* triclinic PbLa₆O₂₀P₄ in P1̄: HSE atomic volume 14 Å^3/atom
* rhombohedral BaGeB₂O₆ in R3̄: r2SCAN+rVV10 ρ_calc 4.68 g/cm^3, formation energy with respect to competing phases 23 meV per atom, cohesive energy 6.19 eV atom⁻¹
* trigonal HfMgAs₂ in P3̄m1, Hᵢ: r²SCAN single-atom hydrogen binding energy in the host -0.83 eV, ΔV on adding one H atom 1.9 Å³
* monoclinic Ti₃Mg₄O₁₀ in C2: HSE computed direct band gap 4.88 eV, ρ_calc 3.58 g/cm^3, formation energy with respect to competing phases 31 meV per atom